Formula; Case; Method; Remark; Stable charge across the gap of Si [e]
O vacancy with added H and Cl near the interface of SiO2 on Si(001) (model 2); z = 0.8 Å into Si, with z = 0 at interface 1; TASK; "one site in one model; shallow levels aren't counted"; 0.00